Q: What does r²SCAN give for a neutral potassium monovacancy (VK) in TaZrK2O6 [Fm-3m] (30-atom supercell, referenced to the pure elements)?
A: The formation energy is 5.29 eV.

Task: estimate the PET-OMAD-S (machine-learned potential) result for a neutral silicon antisite on the nickel site (SiNi) (13-fold site) in Ni2Si [Pmmn] (supercell size: 36 atoms, chemical potential limit: Si-rich).
Answer: formation energy 0.27 eV

Q: What does SevenNet-0+D3(BJ) (machine-learned potential) give for a neutral selenium monovacancy (VSe) in SnGeSe4 [P-42c] (24-atom supercell, referenced to the pure elements) (remark: doubtful: it relaxed to a cell whose proportions differ from the given one's by over 8%)?
A: The formation energy is 1.03 eV.

Q: What does HSE06 give for a neutral boron monovacancy (VB) in Ru2CaBGe2 [P4/mmm] (24-atom supercell, referenced to the pure elements) (remark: doubtful: it includes the strain energy of another functional's geometry)?
A: The formation energy is -0.81 eV.

Task: estimate the r²SCAN result for a neutral tin antisite on the selenium site (SnSe) in NaCl-type SnSe (supercell size: 32 atoms, chemical potential limit: Sn-rich).
Answer: formation energy 1.10 eV

Task: estimate the r²SCAN result for a neutral tellurium monovacancy (VTe) in AlGaCu2Te4 [I-42m] (32-atom supercell, referenced to the pure elements) (remark: doubtful).
Answer: formation energy 2.89 eV

Q: What does HSE06+D3(BJ) give for a neutral lead antisite on the calcium site (PbCa) in PbCa2I6 [P-31m] (27-atom supercell, referenced to the pure elements) (remark: doubtful: it includes the strain energy of another functional's geometry)?
A: The formation energy is 3.42 eV.

Task: estimate the r²SCAN result for a neutral hafnium monovacancy (VHf) in Pd2PtHf [Cmcm] (32-atom supercell, referenced to the pure elements).
Answer: formation energy 4.81 eV

Task: estimate the r2SCAN+SOC result for a neutral tungsten monovacancy (VW) in B2 MoW (supercell size: 32 atoms, chemical potential limit: Mo-rich).
Answer: formation energy 3.37 eV

Q: What does HSE06 give for a neutral lithium antisite on the cobalt site (LiCo) in CoLiNa2H6 [P-3m1] (60-atom supercell, referenced to the pure elements)?
A: The formation energy is 5.82 eV.

Task: estimate the r2SCAN+SOC result for a neutral Mo-on-Ti antisite (site 1 of 2) in TiMoSiC3 [P3m1] (48-atom cell, from the pure elements) (remark: doubtful: it includes the strain energy of another functional's geometry).
Answer: formation energy 2.29 eV

Q: What does PBEsol give for a neutral hydrogen interstitial defect (H(i)) in MgGaInO4 [R3m] (28-atom supercell, referenced to the pure elements)?
A: The formation energy is 1.32 eV.